* RbLiSiH6 [P312]: r²SCAN formation enthalpy -0.19 eV/atom
* Ca4LaGa5 [P4/mmm]: r²SCAN formation enthalpy -0.51 eV/atom
* monoclinic RuRhPt$_2$ [Cm, monoclinic]: r²SCAN formation enthalpy -0.01 eV/atom
* ScFe2In [Pmma]: r²SCAN formation enthalpy -0.20 eV/atom
* monoclinic NaPbBiS$_3$ [P2$_1$/m, monoclinic]: r2SCAN+rVV10 formation enthalpy -0.81 eV/atom
* Sc4RhAu2Zn [R-3m]: r²SCAN formation enthalpy -0.78 eV/atom
* monoclinic CuZnGa$_6$ [C2/m, monoclinic]: r²SCAN formation enthalpy 0.03 eV/atom
* Sm2DyYN4 [P2/m]: r²SCAN formation enthalpy -1.85 eV/atom
* hexagonal Sc$_6$MgTe$_2$ [P$\bar{6}$2m, hexagonal]: r²SCAN formation enthalpy -0.55 eV/atom
* hexagonal Cu$_6$GeWSe$_8$ [P6$_3$mc, hexagonal]: r²SCAN formation enthalpy -0.35 eV/atom
* IrCuCdH6 [C2]: r²SCAN formation enthalpy -0.03 eV/atom
* orthorhombic La$_6$Zn$_5$Si [Cmmm, orthorhombic]: r²SCAN formation enthalpy -0.39 eV/atom
* tetragonal Cu$_8$Ge [I4/mmm, tetragonal]: r²SCAN formation enthalpy 0.01 eV/atom
* C4H12N2O10Se2V2 [P21/c]: r2SCAN+rVV10 formation enthalpy -0.91 eV/atom
* orthorhombic Sr$_2$GaSbSe$_5$ [Cmc2$_1$, orthorhombic]: r2SCAN+rVV10 formation enthalpy -1.35 eV/atom
* monoclinic C$_4$H$_{10}$CdCl$_4$F$_6$N$_2$ [C2/c, monoclinic]: r2SCAN+rVV10 formation enthalpy -1.01 eV/atom
* trigonal MnRhTiO$_6$ [P$\bar{3}$1c, trigonal]: r2SCAN+U formation enthalpy -1.94 eV/atom
* rhombohedral Ba$_2$PdPt$_3$ [R$\bar{3}$m, rhombohedral]: r²SCAN formation enthalpy -0.82 eV/atom
* La3RhPd2InSn2 [Amm2]: r²SCAN formation enthalpy -0.94 eV/atom
* tetragonal MgTiCu$_4$ [P4/mmm, tetragonal]: r²SCAN formation enthalpy -0.06 eV/atom
* HoGa2 [P6/mmm]: r²SCAN formation enthalpy -0.75 eV/atom
* monoclinic Zr$_2$IrP [P2$_1$/m, monoclinic]: r²SCAN formation enthalpy -1.20 eV/atom
* rhombohedral Tb$_7$RhI$_{12}$ [R$\bar{3}$, rhombohedral]: r2SCAN+rVV10 formation enthalpy -1.47 eV/atom
* Tl2PuSnS4 [P2/m]: r2SCAN+rVV10 formation enthalpy -0.98 eV/atom
* monoclinic Sc$_2$Cr$_4$Ni$_3$C$_3$ [C2/c, monoclinic]: r²SCAN formation enthalpy -0.25 eV/atom
* Ru3PtAl4 [Pmmm]: r²SCAN formation enthalpy -0.88 eV/atom
* tetragonal Sc$_2$ZrCo$_2$ [P4/mbm, tetragonal]: r²SCAN formation enthalpy -0.12 eV/atom
* triclinic C$_{14}$H$_{14}$ClN [P$\bar{1}$, triclinic]: r2SCAN+rVV10 formation enthalpy -0.07 eV/atom
* monoclinic RbBeI$_3$ [C2/m, monoclinic]: r2SCAN+rVV10 formation enthalpy -1.10 eV/atom
* triclinic Ni$_2$FeGeO$_6$ [P1, triclinic]: r2SCAN+U formation enthalpy -1.47 eV/atom
* Ba2(CN2)F2 [P-3m1]: r²SCAN formation enthalpy -2.32 eV/atom
* LiTlAgCl5 [C2/c]: r2SCAN+rVV10 formation enthalpy -1.14 eV/atom